Relaxed structures from a DFT study of As on O's site at the threading mixed (a+c) dislocation in ZnO (P63mc)

They can include metastable forms and reference structures, such as a clean host or a free molecule. Learned potentials proposed many of the starting structures, and made any amorphous part.

The defect in the dipole's cell (AsO335Zn336), relaxed in r2SCAN:
672
Lattice="19.4025 -19.5811 2.2742 19.1206 19.5811 -3.3933 0 0 10.4225" pbc="T T T"
O 21.901 9.299 -1.958
O 17.124 12.099 -1.977
O 23.562 12.122 -1.979
O 20.359 12.099 -1.905
Zn 28.364 7.485 -1.767
O 18.972 14.904 -1.78
O 22.17 14.919 -1.795
O 15.749 15.01 -1.782
Zn 13.837 10.207 -1.658
Zn 26.734 10.247 -1.61
O 20.915 17.715 -1.563
O 17.731 17.747 -1.525
Zn 26.886 4.748 -1.371
Zn 25.156 7.485 -1.428
Zn 17.03 10.194 -1.415
Zn 23.519 10.256 -1.382
Zn 15.49 13.056 -1.421
Zn 25.191 13.054 -1.395
Zn 18.694 7.407 -1.313
Zn 21.95 7.454 -1.282
Zn 20.285 10.219 -1.317
Zn 18.736 13.007 -1.261
Zn 21.974 13.034 -1.263
Zn 23.728 4.688 -1.156
Zn 20.51 4.661 -1.116
Zn 17.411 15.848 -1.082
Zn 20.581 15.826 -1.079
Zn 28.887 2.104 -1.041
Zn 35.758 0.912 -0.913
Zn 32.534 1.291 -0.913
Zn 22.539 1.905 -0.855
Zn 25.723 1.943 -0.927
Zn 19.354 18.64 -0.82
Zn 30.631 -0.519 -0.718
O 32.912 4.764 -0.654
Zn 24.475 -0.876 -0.555
Zn 27.588 -0.762 -0.56
O 8.457 1.936 -0.516
O 11.653 1.88 -0.542
Zn 34.598 3.755 -0.399
O 7.222 4.698 -0.29
As 31.972 -4.111 -0.168
Zn 26.5 -3.65 -0.223
Zn 29.678 -3.393 -0.198
Zn 13.01 0.552 -0.229
O 10.553 4.613 -0.135
O 9.028 7.46 -0.101
Zn 6.856 0.927 0.02
Zn 10.033 0.87 -0.004
O 29.879 4.771 0.028
O 10.695 10.283 0.024
Zn 17.021 -3.752 0.136
Zn 3.662 0.916 0.055
O 12.308 7.366 0.156
O 28.266 7.532 0.198
Zn 5.59 3.731 0.252
Zn 8.837 3.707 0.303
O 13.957 4.39 0.34
O 13.877 10.271 0.336
Zn 31.688 -6.468 0.428
Zn 31.578 3.994 0.443
Zn 7.36 6.532 0.426
O 26.662 10.294 0.358
Zn 12.127 3.561 0.505
O 15.475 7.341 0.481
O 25.117 7.487 0.54
O 12.346 -4.735 0.636
O 26.852 4.712 0.595
Zn 10.594 6.454 0.591
Zn 29.939 6.633 0.621
O 17.062 10.215 0.575
O 23.483 10.284 0.591
O 15.532 13.091 0.569
O 25.125 13.113 0.578
Zn 15.576 -6.582 0.682
O 18.72 7.396 0.673
O 21.947 7.445 0.694
O 20.282 10.241 0.663
O 18.728 13.057 0.725
O 21.937 13.082 0.715
O 10.744 -7.497 0.803
O 17.248 4.537 0.765
O 23.74 4.647 0.818
Zn 12.23 9.253 0.782
Zn 28.334 9.383 0.817
O 33.987 -1.599 0.911
O 28.97 1.975 0.935
O 20.529 4.618 0.868
Zn 13.826 6.307 0.928
O 17.343 15.904 0.903
O 20.527 15.886 0.903
Zn 14.046 -3.924 1.039
Zn 13.828 12.152 0.952
O 35.802 1.07 1.07
O 32.582 1.372 1.061
O 19.37 1.824 1.145
O 22.576 1.845 1.127
O 25.787 1.855 1.055
Zn 26.773 6.601 1.082
Zn 15.411 9.234 1.078
Zn 25.124 9.352 1.132
O 7.594 -7.474 1.191
Zn 12.424 -6.596 1.221
O 9.301 -4.698 1.213
O 30.632 -0.549 1.229
O 16.162 1.707 1.167
Zn 28.489 3.85 1.157
Zn 17.08 6.454 1.25
Zn 17.097 12.064 1.249
O 19.281 18.695 1.156
Zn 15.579 3.612 1.344
Zn 23.579 6.539 1.317
Zn 18.666 9.279 1.26
Zn 21.912 9.32 1.279
Zn 20.349 12.092 1.325
Zn 23.572 12.126 1.261
Zn 10.82 -9.348 1.405
Zn 33.729 -3.489 1.351
O 24.53 -0.952 1.423
O 27.701 -0.921 1.404
Zn 20.348 6.516 1.37
Zn 15.749 14.861 1.353
Zn 22.152 14.897 1.447
O 6.215 -4.643 1.48
O 11.329 -1.958 1.511
O 14.917 -1.391 1.538
O 18.112 -1.028 1.539
O 21.328 -0.964 1.467
Zn 35.666 -0.82 1.547
Zn 18.898 3.718 1.541
Zn 25.364 3.745 1.463
Zn 18.944 14.869 1.476
Zn 22.157 3.734 1.564
O 34.527 3.893 1.557
Zn 9.254 -6.582 1.707
O 23.336 -3.75 1.744
O 8.175 -1.831 1.661
Zn 32.501 -0.591 1.656
O 12.966 0.577 1.725
Zn 17.716 17.669 1.738
Zn 20.892 17.676 1.677
Zn 10.95 -3.847 1.763
O 20.123 -3.763 1.839
O 26.594 -3.744 1.761
O 4.985 -1.838 1.769
Zn 24.203 0.957 1.83
Zn 27.453 1.018 1.763
Zn 30.699 1.544 1.808
O 29.946 -3.686 1.91
Zn 17.818 0.899 1.909
Zn 20.989 0.944 1.874
Zn 34.237 1.981 1.869
O 23.359 -14.884 1.969
O 21.9 -6.55 2.01
O 25.143 -6.539 1.964
O 10.052 0.946 1.967
O 3.69 0.961 2.035
O 6.887 0.979 1.998
O 20.141 -14.89 2.062
O 21.901 -12.115 2.117
O 25.148 -12.1 2.073
O 23.568 -9.328 2.083
O 26.832 -9.308 2.112
O 28.418 -6.495 2.071
O 16.959 -3.889 2.096
Zn 7.835 -3.719 2.096
Zn 29.393 -1.736 2.104
Zn 14.851 0.62 2.09
O 20.339 -9.345 2.205
O 18.689 -6.598 2.216
Zn 22.946 -1.851 2.174
Zn 26.142 -1.837 2.151
O 5.614 3.778 2.235
O 16.979 -14.836 2.279
O 18.691 -12.096 2.302
Zn 4.657 -3.724 2.251
Zn 19.755 -1.863 2.25
Zn 13.047 -1.464 2.331
Zn 9.834 -0.978 2.345
O 31.377 3.688 2.29
O 8.88 3.775 2.292
Zn 19.861 -18.691 2.398
Zn 24.962 -4.634 2.447
Zn 16.58 -1.98 2.358
Zn 6.606 -0.923 2.442
O 7.379 6.569 2.407
O 17.112 -9.334 2.488
O 31.689 -6.381 2.461
Zn 21.754 -4.649 2.498
Zn 28.253 -4.57 2.509
Zn 3.403 -0.933 2.511
O 12.211 3.666 2.508
Zn 21.774 -15.875 2.57
O 15.486 -12.081 2.641
Zn 23.534 -7.443 2.649
O 15.486 -6.55 2.646
Zn 33.05 4.661 2.609
O 10.636 6.493 2.578
O 29.852 6.54 2.588
Zn 18.589 -15.894 2.705
Zn 23.537 -13.055 2.68
Zn 25.199 -10.236 2.714
Zn 26.771 -7.412 2.669
Zn 18.624 -4.699 2.692
Zn 11.736 1.733 2.678
Zn 5.3 1.884 2.721
Zn 8.501 1.87 2.717
Zn 20.327 -13.072 2.791
Zn 21.982 -10.264 2.768
Zn 28.429 -10.246 2.809
Zn 20.348 -7.472 2.783
Zn 2.107 1.867 2.772
O 12.272 9.264 2.778
O 28.259 9.324 2.783
O 13.917 -9.31 2.91
Zn 30.007 -7.394 2.852
O 13.844 -3.668 2.894
Zn 7.243 4.669 2.937
O 13.882 6.31 2.931
Zn 18.781 -10.255 2.969
Zn 31.564 -4.457 2.971
O 13.879 12.159 2.956
Zn 17.154 -13.04 3.05
O 12.313 -12.051 3.116
Zn 17.162 -7.47 3.087
O 28.357 3.704 3.127
Zn 10.538 4.57 3.078
O 26.698 6.524 3.051
Zn 9.001 7.45 3.12
O 15.45 9.228 3.073
O 25.079 9.317 3.101
O 12.331 -6.509 3.189
Zn 15.5 -4.662 3.191
O 17.114 6.421 3.239
O 18.677 9.273 3.244
Zn 10.631 10.276 3.244
O 17.097 12.1 3.241
O 23.553 12.127 3.233
Zn 15.593 -10.245 3.322
O 33.503 -3.56 3.295
Zn 30.035 4.716 3.272
O 20.341 6.476 3.349
O 23.536 6.486 3.291
O 21.896 9.301 3.255
O 20.345 12.107 3.305
O 10.732 -9.283 3.371
O 15.645 3.536 3.35
O 25.287 3.662 3.435
Zn 12.242 7.353 3.365
Zn 28.357 7.49 3.445
O 22.137 14.927 3.424
O 15.608 14.953 3.353
Zn 13.992 -12.991 3.486
O 35.572 -0.798 3.518
O 18.905 3.652 3.53
O 22.121 3.663 3.543
Zn 13.842 4.388 3.522
Zn 13.818 10.246 3.547
O 18.89 14.917 3.459
Zn 14.003 -7.468 3.555
O 32.449 -0.577 3.622
Zn 26.73 10.249 3.602
O 9.163 -6.506 3.674
O 10.805 -3.709 3.726
O 27.36 0.929 3.745
Zn 15.413 7.331 3.694
O 17.654 17.705 3.714
O 20.877 17.714 3.657
Zn 12.408 -10.214 3.775
O 24.135 0.872 3.81
O 30.626 1.36 3.778
O 34.235 2.092 3.847
Zn 26.883 4.745 3.842
Zn 25.154 7.486 3.784
Zn 17.024 10.192 3.803
Zn 23.516 10.259 3.83
Zn 15.454 13.031 3.822
Zn 25.185 13.056 3.817
Zn 12.513 -4.677 3.888
O 17.777 0.826 3.885
O 20.943 0.865 3.852
Zn 18.693 7.408 3.9
Zn 21.949 7.455 3.929
Zn 20.28 10.224 3.895
Zn 10.841 -7.451 4.05
Zn 33.932 -1.673 4.032
O 14.771 0.567 4.05
Zn 17.209 4.591 3.975
Zn 18.717 13.005 3.952
Zn 21.964 13.036 3.951
O 7.739 -3.637 4.067
O 26.095 -1.914 4.127
O 29.296 -1.844 4.086
Zn 20.511 4.661 4.095
Zn 23.731 4.683 4.053
Zn 17.25 15.806 4.132
Zn 20.529 15.822 4.132
O 4.588 -3.658 4.227
O 19.701 -1.938 4.227
O 22.896 -1.922 4.151
Zn 28.885 2.106 4.183
O 16.58 -2.109 4.333
O 12.957 -1.327 4.293
O 9.737 -0.884 4.33
Zn 35.795 0.978 4.34
Zn 32.54 1.315 4.33
Zn 25.738 1.924 4.277
O 19.887 -18.624 4.379
Zn 7.635 -7.459 4.437
O 24.917 -4.679 4.428
O 6.525 -0.847 4.421
Zn 16.146 1.846 4.378
Zn 19.349 1.898 4.37
Zn 22.546 1.901 4.355
Zn 19.288 18.619 4.386
O 21.785 -15.825 4.548
Zn 9.334 -4.725 4.462
O 21.686 -4.697 4.471
O 28.215 -4.62 4.509
O 3.334 -0.87 4.489
Zn 30.648 -0.518 4.473
O 23.501 -7.456 4.626
Zn 27.656 -0.822 4.609
O 32.919 4.786 4.561
O 18.584 -15.806 4.679
O 23.537 -13.02 4.658
O 21.952 -10.247 4.74
O 25.197 -10.222 4.694
O 26.77 -7.424 4.657
O 18.522 -4.762 4.658
Zn 6.21 -4.663 4.724
Zn 21.307 -0.891 4.695
Zn 24.496 -0.884 4.655
O 2.049 1.917 4.748
O 5.251 1.938 4.699
O 8.46 1.937 4.695
O 11.655 1.881 4.669
O 20.306 -13.027 4.763
O 28.45 -10.237 4.797
O 20.281 -7.488 4.751
Zn 11.249 -2.082 4.754
Zn 14.886 -1.31 4.771
Zn 18.096 -0.916 4.763
Zn 34.602 3.779 4.809
O 18.724 -10.246 4.937
O 30.028 -7.418 4.852
Zn 8.138 -1.882 4.894
O 7.226 4.7 4.921
O 17.099 -12.993 5.014
O 31.548 -4.497 5.041
Zn 23.303 -3.684 4.97
Zn 26.523 -3.668 4.967
Zn 4.957 -1.875 5.005
Zn 13.011 0.552 4.982
O 17.065 -7.509 5.053
O 15.336 -4.773 5.145
Zn 20.12 -3.681 5.072
Zn 29.742 -3.52 5.091
O 10.555 4.616 5.076
O 9.03 7.463 5.111
Zn 18.333 -17.694 5.153
Zn 23.408 -14.909 5.204
Zn 21.904 -6.494 5.246
Zn 25.118 -6.488 5.196
Zn 6.862 0.928 5.233
Zn 10.036 0.87 5.208
O 29.858 4.792 5.236
O 10.69 10.296 5.239
Zn 20.22 -14.912 5.303
Zn 25.157 -12.099 5.305
O 15.506 -10.266 5.287
Zn 23.576 -9.299 5.317
Zn 26.808 -9.285 5.338
Zn 28.356 -6.443 5.301
Zn 17.021 -3.751 5.347
Zn 3.672 0.918 5.27
O 13.888 -13.036 5.45
Zn 21.943 -12.112 5.356
Zn 20.377 -9.317 5.447
O 12.308 7.374 5.366
O 28.26 7.542 5.41
Zn 17.081 -14.879 5.527
Zn 18.763 -12.104 5.546
O 13.892 -7.518 5.519
Zn 18.727 -6.54 5.461
Zn 33.277 -3.721 5.548
Zn 5.595 3.732 5.465
Zn 8.84 3.708 5.515
O 13.866 10.305 5.541
Zn 31.587 -6.475 5.568
Zn 31.565 4.044 5.642
O 13.957 4.395 5.552
Zn 7.363 6.533 5.638
O 26.658 10.298 5.569
O 12.316 -10.263 5.739
Zn 17.181 -9.341 5.732
Zn 12.129 3.563 5.717
O 15.47 7.355 5.691
O 12.344 -4.732 5.849
O 26.849 4.717 5.807
Zn 10.596 6.457 5.803
Zn 29.933 6.651 5.838
O 25.113 7.491 5.751
O 17.05 10.237 5.79
O 23.478 10.288 5.802
O 15.492 13.142 5.812
O 25.12 13.115 5.79
Zn 15.574 -12.123 5.885
Zn 15.574 -6.579 5.893
O 18.714 7.407 5.885
O 21.942 7.451 5.904
O 20.275 10.248 5.873
O 18.714 13.06 5.934
O 21.929 13.084 5.927
O 10.741 -7.494 6.014
O 17.245 4.544 5.975
O 23.732 4.655 6.026
Zn 12.232 9.262 5.989
Zn 28.33 9.391 6.03
O 33.803 -1.872 6.051
O 20.524 4.624 6.079
Zn 13.827 6.312 6.139
O 17.223 15.879 6.121
O 20.49 15.885 6.112
Zn 14.003 -9.354 6.156
O 28.972 1.984 6.154
Zn 13.793 12.187 6.181
Zn 14.044 -3.92 6.251
O 35.769 0.953 6.316
O 32.606 1.277 6.299
O 22.569 1.851 6.337
O 25.77 1.872 6.257
Zn 26.769 6.607 6.293
Zn 15.399 9.253 6.284
Zn 25.12 9.356 6.343
Zn 12.414 -12.104 6.363
O 7.589 -7.471 6.402
Zn 12.421 -6.594 6.432
O 9.295 -4.695 6.425
O 30.618 -0.559 6.417
O 16.16 1.71 6.377
O 19.366 1.828 6.355
Zn 28.487 3.859 6.374
O 19.241 18.684 6.363
Zn 17.075 6.463 6.459
Zn 23.574 6.545 6.528
Zn 18.655 9.293 6.47
Zn 21.906 9.327 6.489
Zn 17.068 12.097 6.456
Zn 20.335 12.101 6.538
Zn 23.564 12.131 6.472
Zn 10.815 -9.344 6.616
O 24.511 -0.944 6.632
O 27.645 -0.88 6.574
Zn 15.579 3.615 6.555
Zn 20.342 6.522 6.58
Zn 15.564 14.934 6.633
O 6.201 -4.64 6.694
O 11.325 -1.957 6.723
O 14.914 -1.391 6.749
O 18.108 -1.026 6.749
O 21.32 -0.961 6.677
Zn 35.482 -0.968 6.731
Zn 25.356 3.757 6.671
Zn 18.878 14.885 6.658
Zn 22.125 14.905 6.651
Zn 18.894 3.722 6.751
Zn 22.152 3.739 6.774
O 34.532 3.861 6.764
Zn 9.25 -6.58 6.919
O 8.167 -1.83 6.873
Zn 32.478 -0.691 6.88
O 12.964 0.577 6.936
Zn 17.656 17.664 6.913
Zn 20.864 17.677 6.878
Zn 10.946 -3.846 6.975
O 20.117 -3.761 7.049
O 23.32 -3.747 6.952
O 26.552 -3.728 6.958
O 4.967 -1.837 6.984
Zn 24.195 0.964 7.039
Zn 27.431 1.044 6.961
Zn 30.714 1.527 7.002
O 18.271 -17.641 7.128
O 29.781 -3.583 7.081
Zn 17.816 0.901 7.12
Zn 20.984 0.946 7.084
Zn 34.239 1.951 7.079
O 23.367 -14.88 7.181
O 21.9 -6.549 7.222
O 25.144 -6.536 7.178
O 10.049 0.946 7.179
O 3.679 0.957 7.25
O 6.881 0.978 7.211
O 20.156 -14.878 7.274
O 21.907 -12.11 7.328
O 25.152 -12.097 7.286
O 23.571 -9.325 7.294
O 26.834 -9.304 7.323
O 28.42 -6.474 7.297
O 16.957 -3.888 7.307
Zn 7.826 -3.719 7.308
Zn 29.308 -1.635 7.309
Zn 14.849 0.622 7.302
O 20.342 -9.343 7.416
O 18.69 -6.596 7.428
Zn 22.934 -1.849 7.385
Zn 26.121 -1.822 7.362
O 5.611 3.776 7.448
O 16.99 -14.824 7.492
O 18.697 -12.09 7.513
Zn 4.636 -3.725 7.463
Zn 19.75 -1.861 7.462
Zn 13.044 -1.462 7.542
O 31.384 3.672 7.475
O 8.877 3.774 7.504
Zn 19.879 -18.681 7.614
O 31.661 -6.375 7.575
Zn 16.577 -1.979 7.57
Zn 9.828 -0.978 7.556
O 7.38 6.57 7.619
O 17.115 -9.331 7.699
Zn 21.744 -4.649 7.71
Zn 24.937 -4.631 7.658
Zn 28.161 -4.561 7.74
Zn 31.364 -4.462 7.727
Zn 3.376 -0.938 7.722
Zn 6.594 -0.924 7.653
O 12.21 3.664 7.719
Zn 21.783 -15.87 7.784
Zn 33.059 4.639 7.818
O 10.635 6.49 7.789
O 29.859 6.531 7.803
Zn 18.605 -15.869 7.927
Zn 23.542 -13.053 7.893
O 15.49 -12.072 7.851
Zn 25.201 -10.234 7.927
Zn 23.534 -7.442 7.862
Zn 26.77 -7.412 7.885
O 15.486 -6.549 7.857
Zn 18.62 -4.698 7.905
Zn 11.733 1.732 7.889
Zn 5.291 1.882 7.932
Zn 8.496 1.869 7.928
Zn 20.334 -13.062 8.005
Zn 21.985 -10.26 7.98
Zn 28.429 -10.246 8.024
Zn 20.348 -7.471 7.994
Zn 2.088 1.856 7.983
O 12.281 9.252 7.985
O 28.263 9.32 7.996
O 13.918 -9.307 8.122
Zn 30.004 -7.392 8.094
O 13.843 -3.667 8.106
Zn 7.24 4.67 8.148
O 13.884 6.305 8.142
Zn 18.783 -10.25 8.181
O 13.937 12.1 8.183
Zn 17.158 -13.028 8.261
O 12.312 -12.045 8.329
Zn 17.163 -7.467 8.298
O 28.365 3.714 8.341
Zn 10.536 4.568 8.289
O 26.7 6.526 8.261
Zn 9.002 7.454 8.331
O 15.47 9.208 8.278
O 25.083 9.316 8.311
O 12.33 -6.508 8.4
Zn 15.498 -4.661 8.402
O 17.12 6.414 8.448
Zn 15.595 -10.237 8.534
Zn 30.056 4.703 8.486
O 23.538 6.488 8.502
O 18.683 9.27 8.453
Zn 10.648 10.277 8.454
O 10.73 -9.279 8.583
O 15.646 3.533 8.562
O 25.284 3.674 8.644
O 20.343 6.476 8.56
Zn 12.242 7.345 8.577
Zn 13.997 -12.969 8.703
O 33.123 -3.733 8.702
O 35.448 -0.885 8.709
O 18.906 3.65 8.74
Zn 13.842 4.384 8.733
Zn 14.003 -7.465 8.767
O 32.422 -0.626 8.843
O 22.12 3.666 8.754
O 9.161 -6.505 8.886
O 10.802 -3.709 8.938
O 27.336 0.959 8.948
Zn 15.419 7.319 8.905
Zn 12.407 -10.206 8.986
O 24.128 0.88 9.021
O 30.623 1.353 8.974
Zn 12.511 -4.675 9.098
O 17.775 0.825 9.096
O 20.94 0.865 9.063
O 34.228 2.075 9.053
Zn 17.21 4.587 9.187
Zn 10.84 -7.447 9.262
O 7.733 -3.636 9.279
O 26.073 -1.902 9.341
O 29.195 -1.729 9.274
O 14.769 0.566 9.261
O 4.573 -3.658 9.439
O 19.698 -1.94 9.439
O 22.886 -1.924 9.363
Zn 33.825 -1.788 9.36
O 16.578 -2.11 9.545
O 12.955 -1.327 9.504
O 9.734 -0.885 9.541
O 19.869 -18.645 9.593
Zn 7.631 -7.455 9.649
O 24.915 -4.677 9.64
O 6.517 -0.848 9.632
Zn 16.145 1.844 9.59
Zn 19.346 1.898 9.582
Zn 9.329 -4.722 9.673
O 21.685 -4.7 9.684
O 28.203 -4.585 9.739
O 3.317 -0.873 9.7
O 21.778 -15.833 9.763
O 23.51 -7.456 9.838
O 18.572 -15.843 9.9
O 23.537 -13.021 9.87
O 25.204 -10.216 9.907
O 26.798 -7.41 9.87
O 18.522 -4.764 9.87
Zn 6.199 -4.659 9.934
Zn 21.299 -0.89 9.909
O 5.243 1.936 9.909
O 20.302 -13.04 9.978
O 21.954 -10.251 9.953
O 28.458 -10.232 10.01
O 20.284 -7.491 9.963
Zn 11.246 -2.081 9.965
Zn 14.884 -1.311 9.982
Zn 18.093 -0.916 9.975
O 2.034 1.91 9.959
O 18.724 -10.251 10.149
O 30.091 -7.407 10.092
Zn 8.132 -1.881 10.104
O 17.099 -13.006 10.226
Zn 23.299 -3.685 10.185
Zn 4.944 -1.873 10.212
O 17.066 -7.513 10.265
Zn 20.119 -3.683 10.284
Zn 18.297 -17.741 10.363
Zn 23.402 -14.911 10.415
Zn 25.131 -6.489 10.406
O 15.338 -4.776 10.356
Zn 20.207 -14.927 10.515
Zn 25.157 -12.096 10.516
O 15.507 -10.274 10.499
Zn 23.578 -9.3 10.529
Zn 26.817 -9.276 10.55
Zn 21.908 -6.497 10.457
Zn 28.4 -6.428 10.507
Zn 21.939 -12.117 10.568
Zn 17.078 -14.892 10.739
O 13.892 -13.052 10.664
Zn 20.378 -9.321 10.659
O 13.894 -7.521 10.73
Zn 18.729 -6.543 10.673
Zn 18.761 -12.11 10.758
Zn 17.181 -9.345 10.945
O 12.319 -10.269 10.95
Zn 15.576 -12.131 11.1
Zn 14.005 -9.358 11.368
Zn 12.42 -12.111 11.574
O 18.24 -17.673 12.335
